Simulation summary

r²SCAN gives ordered Ta0.5Nb0.5Zn2Ga (P4/mmm, no. 123) a bulk modulus of 144 GPa.

r²SCAN+rVV10 gives NaGaTe3 (Pnma) a shear modulus of 12 GPa and a Young's modulus of 31 GPa.

r²SCAN predicts that Sm3Pd4As4 (Immm) has a resistivity at 300 K of 80.8 μΩ cm.

Boltzmann equation in PET-MAD, on a structure that the potential relaxed and DFT didn't predicts that LaScP2O2N4 (C2/c, no. 15) (temperature: 300) has a share of the lattice thermal conductivity that is tunnelling between modes at 300 K by the Boltzmann equation in a learned potential of 4.60 %, a share of the heat-carrying phonons' scattering that is by four-phonon collisions at 300 K by the Boltzmann equation in a learned potential of 2.3 %, a free path beyond which half of the heat is carried at 300 K by the Boltzmann equation in a learned potential of 43.5 nm, a lattice thermal conductivity along a at 300 K by the Boltzmann equation in a learned potential of 7.23 W/(m K), a lattice thermal conductivity along b at 300 K by the Boltzmann equation in a learned potential of 5.10 W/(m K) and a lattice thermal conductivity along c at 300 K by the Boltzmann equation in a learned potential of 10.97 W/(m K).

r²SCANh gives Zn3ZrTi2N6 (P31m, no. 157) a magnetic moment of 0.00 μB/atom.

r²SCAN+U predicts that Cu2Pd3O5 (Cccm) (temperature: 300) (remark: without scattering by spins) has a lattice thermal conductivity in its best direction at 300 K by the Boltzmann equation in r2SCAN+U of 58.32 W/(m K), a mean lattice thermal conductivity with one isotope of each element at 300 K by the Boltzmann equation in r2SCAN+U of 54.95 W/(m K), a lattice thermal conductivity along a at 300 K by the Boltzmann equation in r2SCAN+U of 40.83 W/(m K), a lattice thermal conductivity along b at 300 K by the Boltzmann equation in r2SCAN+U of 58.32 W/(m K) and a lattice thermal conductivity along c at 300 K by the Boltzmann equation in r2SCAN+U of 55.81 W/(m K).

r²SCAN predicts that CeTiN2 (Pnma) has a volume of 12.7 Å³/atom.

r²SCAN+rVV10 gives LiGaAlAsTe2 (Cmc21, no. 36) a bulk modulus of 42 GPa.